Formula  Symmetry  System  Method  Remark  Result  observed
orthorhombic Cd₂Fe  Cmcm, #63  -  DFT-PBEsol  without LO-TO splitting  top zone-centre optical mode 215 1/cm  -
cubic GaPtNb  F-43m, #216  uniaxially strained by +2% along [001]  DFT (LDA)  -  ΔE vs. the undeformed cell 2.953 meV atom⁻¹; uniaxial stress (tension positive) 2.722 GPa  -
cubic digold sulfide  Pn-3m, #224  under 1 GPa pressure  GLLB-SC  -  calculated VBM–CBM gap 3.47 eV  -
orthorhombic manganous oxide  Cmc2₁, #36  -  hybrid DFT (HSE06)  -  largest local magnetic moment (spin contribution) 4.392 μB  MnO (Fm-3m): ordered moment 4.79 μB (for Mn)
L10 AuCu  P4/mmm  -0.8% uniaxial strain along [001]  EAM (force field)  -  ΔE vs. the undeformed cell 0.068 meV atom⁻¹; uniaxial stress (tension positive) -0.182 GPa  -
triclinic RbCsHOCl  P1, #1  -0.75% isotropic strain within the (001) plane  GAM  without LO-TO splitting  top zone-centre optical mode 3865 1/cm  -
Nb5In3  Cmmm  -  DFT-PBEsol  -  D(E) averaged from about 0.2 eV below to about 0.2 eV above EF 0.641 states/eV per atom; isotropic shear modulus μ (Hill approximation) 58.52 GPa; VRH Young's modulus 155.6 GPa; Poisson's ratio from the Hill-averaged bulk and shear moduli 0.329; longitudinal wave velocity of the polycrystalline aggregate 5.045 km/s; vt (polycrystal) 2.546 km/s  -
hexagonal Zn₆HfMg₂  P6/mmm, #191  -  DFT-PBEsol  without LO-TO splitting  top zone-centre optical mode 218 1/cm  -
rhombohedral CoPtO₂  R-3m, #166  +3% isotropic strain within the (10-10) plane  HISS  -  lowest ω_opt(Γ) (< 0 if imaginary) 168.3 1/cm  -
cubic SnCoTa  F-43m, #216  constrained to the VCoSn lattice  hybrid DFT (HSE06)  -  calculated lowest direct band-gap energy E_dir 2.001 eV; largest local magnetic moment (spin contribution) 0.000 μB  -
tetragonal V₂YLaO₈  I-4, #82  -1% isotropic strain within the (100) plane  DFT (r2SCAN)  -  static dielectric constant κ 16.6  -
orthorhombic AgV₃  Cmmm, #65  constrained to the V₃Zn lattice  MS-B86bl  -  calculated VBM–CBM gap 0.00 eV  -